pair of neutral Cd and W atoms in vacuum, spin-polarized (unrestricted), lowest state found; scalar-relativistic r2SCAN; number of excess majority-spin electrons at a distance of 1 Å 2; number of excess majority-spin electrons at a distance of 1.1 Å 4; number of excess majority-spin electrons at a distance of 1.2 Å 4; number of excess majority-spin electrons at a distance of 1.3 Å 4; number of excess majority-spin electrons at a distance of 1.4 Å 4; number of excess majority-spin electrons at a distance of 1.5 Å 4
amorphous InGaZnO4 (cooled at 270 K/ps), In atom (bonded to 6 O; 2.79 Å from the defect) at interstitial H (charge +1; as a hydroxyl; nearest metals Ga at 2.5 Å, Ga at 2.6 Å, Ga at 2.7 Å, In at 2.8 Å and Zn at 2.8 Å); LAK on r2SCAN geometries (remark: such values missed their lab check, which had only other elements; a learned potential made the glass); ¹¹⁵In quadrupolar coupling constant C_Q 132 MHz
bare monoclinic HfO2(001), etch step HBr(g) → Br (on 2 Hf) + H (on 1 O) (HBr splitting its H-Br bond, starting over Hf and O), 1.06 nm² cell; ωB97M-V//r2SCAN+rVV10 (remark: not checked against measurements; other bonds change too; the surface is metastable, as it has a lower form); reaction energy ΔE for the same dissociation step (most stable product found relative to the isolated reactants, possibly bonded differently than in the equation) -3.13 eV
a-Al2O3 with an OH site density of 7.2 sites/nm², reaction Mo(MeCp)(CO)2(NO) → Mo(MeCp)(CO)(NO)* + CO (Mo(MeCp)(CO)2(NO) = dicarbonyl(methylcyclopentadienyl)(nitrosyl)molybdenum) at a full inhibitor layer of bis(dimethylamino)dimethylsilane (bound by SiMe2(NMe2)2 + H* → SiC4H12N* + C2H7N; 1.8 per nm²), less one molecule per cell,, 1.11 nm² supercell; ωB97M-V//r2SCAN+rVV10 (remark: not checked against measurements; one patch of a glass that a learned potential made; the slab has a lower form); energy change of reaction from isolated reactants to adsorbed products -0.89 eV; ΔE_rxn (separated reactants → separated products) -0.81 eV